We ran DFT (r2SCAN) on CuNi2Si4 (No. 166) and found that its spectral position of the reflectivity minimum is 420 nm and its R_min at the reflectivity dip is 44 %.
When H7TaYb (No. 11) is calculated with DFT (r2SCAN), the spectral position of the reflectivity minimum is 480 nm and the R_min at the reflectivity dip is 17 %.
When CaGeNNi (No. 129) is calculated with DFT (r2SCAN), the spectral position of the reflectivity minimum is 640 nm and the R_min at the reflectivity dip is 32 %.
We ran r²SCAN+rVV10 on I4NaTe (No. 119) and found that its spectral position of the reflectivity minimum is 420 nm and its R_min at the reflectivity dip is 34 %.
We ran DFT (r2SCAN) on Au4GeSr5 (No. 123) and found that its spectral position of the reflectivity minimum is 460 nm and its R_min at the reflectivity dip is 22 %.
We ran DFT (r2SCAN) on Ga2Pt3Yb (No. 191) and found that its spectral position of the reflectivity minimum is 550 nm and its R_min at the reflectivity dip is 61 %.
We ran DFT (r2SCAN) on NdZn5 (No. 191) and found that its spectral position of the reflectivity minimum is 490 nm and its R_min at the reflectivity dip is 53 %.
We ran DFT (r2SCAN) on CuMg2Sr (No. 63) and found that its spectral position of the reflectivity minimum is 650 nm and its R_min at the reflectivity dip is 54 %.
When Ge2NiTi (No. 129) is calculated with DFT (r2SCAN), the spectral position of the reflectivity minimum is 640 nm and the R_min at the reflectivity dip is 53 %.
When HfS2Sn (No. 166) is calculated with DFT (r2SCAN), the spectral position of the reflectivity minimum is 470 nm and the R_min at the reflectivity dip is 26 %.
We ran DFT (r2SCAN) on Ge6Ru7Ti4 (No. 229) and found that its spectral position of the reflectivity minimum is 420 nm and its R_min at the reflectivity dip is 52 %.
We ran DFT (r2SCAN) on AuBa2In4Zn3 (No. 115) and found that its spectral position of the reflectivity minimum is 410 nm and its R_min at the reflectivity dip is 53 %.
When CaLaPdZn (F-43m) is calculated with DFT (r2SCAN), the spectral position of the reflectivity minimum is 690 nm and the R_min at the reflectivity dip is 33 %.
When Ba2InSn7 (No. 115) is calculated with DFT (r2SCAN), the spectral position of the reflectivity minimum is 660 nm and the R_min at the reflectivity dip is 60 %.
We ran DFT (r2SCAN) on LaRhIrGe2 (I-4m2) and found that its spectral position of the reflectivity minimum is 520 nm and its R_min at the reflectivity dip is 42 %.
When KLi6O6Zr (No. 166) is calculated with DFT (r2SCAN), the spectral position of the reflectivity minimum is 660 nm and the R_min at the reflectivity dip is 2 %.
We ran DFT (r2SCAN) on Ga4Re (No. 229) and found that its spectral position of the reflectivity minimum is 400 nm and its R_min at the reflectivity dip is 40 %.
We ran DFT (r2SCAN) on Ba2PtSi (No. 11) and found that its spectral position of the reflectivity minimum is 420 nm and its R_min at the reflectivity dip is 36 %.
We ran DFT (r2SCAN) on AsCTi2 (No. 194) and found that its spectral position of the reflectivity minimum is 500 nm and its R_min at the reflectivity dip is 42 %.
We ran r²SCAN+rVV10 on HgLa5Te4 (No. 87) and found that its spectral position of the reflectivity minimum is 510 nm and its R_min at the reflectivity dip is 19 %.
When AgAu5Sb6 (No. 12) is calculated with DFT (r2SCAN), the spectral position of the reflectivity minimum is 510 nm and the R_min at the reflectivity dip is 72 %.
When AlPtRhSc (No. 216) is calculated with DFT (r2SCAN), the spectral position of the reflectivity minimum is 520 nm and the R_min at the reflectivity dip is 32 %.
When AuCuLa (No. 187) is calculated with DFT (r2SCAN), the spectral position of the reflectivity minimum is 510 nm and the R_min at the reflectivity dip is 39 %.
We ran DFT (r2SCAN) on LaNi2Pt (R-3m) and found that its spectral position of the reflectivity minimum is 500 nm and its R_min at the reflectivity dip is 47 %.
We ran r²SCAN+rVV10 on CuLaSb2 (No. 129) and found that its spectral position of the reflectivity minimum is 700 nm and its R_min at the reflectivity dip is 44 %.
We ran DFT (r2SCAN) on AlCV2 (No. 160) and found that its spectral position of the reflectivity minimum is 440 nm and its R_min at the reflectivity dip is 42 %.
When Br2CoTh2 (No. 12) is calculated with r²SCAN+rVV10, the spectral position of the reflectivity minimum is 670 nm and the R_min at the reflectivity dip is 26 %.
When Al4LaSr (No. 216) is calculated with DFT (r2SCAN), the spectral position of the reflectivity minimum is 610 nm and the R_min at the reflectivity dip is 59 %.
We ran DFT (r2SCAN) on Ga4MoRh5 (No. 123) and found that its spectral position of the reflectivity minimum is 400 nm and its R_min at the reflectivity dip is 49 %.
When TaNiRhZn (F-43m) is calculated with DFT (r2SCAN), the spectral position of the reflectivity minimum is 510 nm and the R_min at the reflectivity dip is 46 %.
When PS3Sc8Se3 (No. 166) is calculated with DFT (r2SCAN), the spectral position of the reflectivity minimum is 420 nm and the R_min at the reflectivity dip is 17 %.
When BaIn2Mg2 (No. 139) is calculated with DFT (r2SCAN), the spectral position of the reflectivity minimum is 440 nm and the R_min at the reflectivity dip is 41 %.